{"formula": "alpha-quartz silica", "case": "complex formed by As at the Si position and Mg at the Si position", "xc": "hybrid DFT (HSE06)", "remark": "the host may rearrange around As_Si–Mg_Si(+2); the host may rearrange around Mg_Si(+1); a lower state of Mg_Si(+1) may be missing", "binding energy (Fermi energy at the valence band edge, > 0 is attractive) [eV]": 0.43}